FeSbSe in P21/c, Mn substituting for Fe, 1 in 12 by r2SCAN meta-GGA (remark: doubtful: the cells may differ in a second way, such as a distortion that only some of them made, so their differences needn't come from the stated change) => doped-site bond distance d_avg, averaged over the 7 nearest neighbours 2.632 angstrom